Simulation summary

Within RPBE-D3//r2SCAN+rVV10, EtSH adsorbed on bare α-Al2O3(1-102) (coverage 0.82 per nm², reacted: split into C2H5S (on Al) and H (on O), 1 S-H bond opened) (remark: not checked against measurements; other products may be lower) is found to have a reactive adsorption energy relative to the gas-phase molecule (negative = exothermic) of -1.44 eV.